compound, space group, case, method, remark, volume [Å³ per atom]
Fe5Co2Ni3, P4/mmm, -, GGA-PBEsol, -, 10.8
MgZn3O4, Pm, -, PET-OMat-S (machine-learned potential), -, 12.4
VMo2NbO8, Pmmm, at 6 GPa, GGA-PBEsol, doubtful, 10.5
CdZn4S4Se, R3m, -3.6% uniaxial strain along [11-20], Stillinger-Weber (force field), -, 21.1